{"formula": "Mg2ZnO3 (magnesium zinc oxide)", "sg": "#12", "case": "ordering with C2/m symmetry, 50% of pairs unlike", "xc": "PBE+D3(BJ)", "remark": "doubtful: it includes the strain energy of another functional's geometry", "E_form [eV/atom]": -2.33}
{"formula": "GeSi2C2Sn", "sg": "#156", "xc": "PBEsol", "E_form [eV/atom]": 0.47}
{"formula": "Sb4S3Te3", "sg": "C2/m", "xc": "PBE+D3(BJ)", "E_form [eV/atom]": -0.19}
{"formula": "Li2S3", "sg": "Cmc21", "xc": "PBE", "E_form [eV/atom]": -0.71}
{"formula": "Ag3Ca3AsP2", "sg": "#190", "xc": "PET-OMat-S (machine-learned potential)", "E_form [eV/atom]": -0.76}
{"formula": "GaAgKCsCl6", "sg": "#131", "xc": "PBE", "remark": "doubtful: it includes the strain energy of another functional's geometry", "E_form [eV/atom]": -1.48}
{"formula": "Si2C3", "sg": "R3m", "xc": "PET-MAD-S 1.6 (machine-learned potential)", "remark": "doubtful: it includes the strain energy of another functional's geometry", "E_form [eV/atom]": 0.52}
{"formula": "CdZn5S6", "sg": "P3m1", "xc": "MACE-MPA-0+D3(BJ) (machine-learned potential)", "E_form [eV/atom]": -0.82}
{"formula": "Fe4Co3Ni intermetallic", "sg": "#123", "xc": "PBEsol", "E_form [eV/atom]": 0.00}
{"formula": "HfZr2SnSe8", "sg": "Cm", "xc": "r²SCAN+D3(BJ)", "E_form [eV/atom]": -1.27}
{"formula": "Cd3GaN", "sg": "Pm-3m", "xc": "PET-OMAD-S (machine-learned potential)", "E_form [eV/atom]": 0.45}
{"formula": "Zr2GeSiO8", "sg": "#115", "xc": "PBEsol", "E_form [eV/atom]": -2.77}
{"formula": "La3TiO6 (lanthanum titanium oxide)", "sg": "#189", "xc": "PBEsol", "E_form [eV/atom]": -3.19}
{"formula": "L12 Ir3Ta", "sg": "#221", "xc": "LDA", "E_form [eV/atom]": -0.68}
{"formula": "SnSb (tin antimonide)", "sg": "#216", "xc": "SCAN", "E_form [eV/atom]": 0.25}
{"formula": "TaW2HfS8 (tantalum tungsten hafnium sulfide)", "sg": "#187", "xc": "LDA", "remark": "doubtful: it includes the strain energy of another functional's geometry", "E_form [eV/atom]": -1.14}
{"formula": "Pb3Ge7C2", "sg": "Cm", "xc": "PBE", "E_form [eV/atom]": 0.55}
{"formula": "Ir2Cu", "sg": "Fm-3m", "xc": "PBEsol", "E_form [eV/atom]": 0.85}
{"formula": "PdNi3Ge4 (palladium nickel germanide)", "sg": "#6", "xc": "PBE", "E_form [eV/atom]": -0.30}
{"formula": "FePC", "sg": "#166", "xc": "rev-vdW-DF2", "E_form [eV/atom]": 0.38}
{"formula": "GeSiO4", "sg": "P21", "xc": "PBE", "E_form [eV/atom]": -2.19}
{"formula": "TiSi3O8", "sg": "C2/m", "xc": "PBEsol", "E_form [eV/atom]": -2.81}
{"formula": "In4B4As3Bi5", "sg": "#25", "xc": "PBEsol", "E_form [eV/atom]": 0.46}
{"formula": "EuAl7Ge3", "sg": "R-3c", "xc": "PBE+U", "E_form [eV/atom]": 0.00}